Calculated properties

With PBEsol, we obtain for MnCd7SeTe7 (Pmm2) a mean electron mass of 0.05 electron masses. Calculations on CdF2 (Pnma) with PBEsol yield a mean electron mass of 0.33 electron masses. Experimentally, CdF2 (Fm-3m) has an electron mass of 0.4 m_e.